DFT results

Co1 Fe5 (space group Cmmm, no. 65) (in the Fe5Ir lattice) was studied in DFT-PBEsol, where its DOS near E_F (about ±0.2 eV) equals 0.644 states/eV per atom, its spin polarization near E_F equals 20.40 % and its maximum site-projected spin moment equals 2.592 Bohr magnetons.